Calculated properties

When Y3IrPd2Al3 (P31m, trigonal) is calculated with r2SCAN-L, the density of states within about 0.4 eV of the Fermi energy is 0.695 states/eV per atom.
We ran r2SCAN meta-GGA on a Si atom occupying an As lattice site (9-fold site) in ScRh6As4 (P-6m2, hexagonal) (1/12 substitution) and found that its density of states within about 0.4 eV of the Fermi energy is 0.506 states/eV per atom.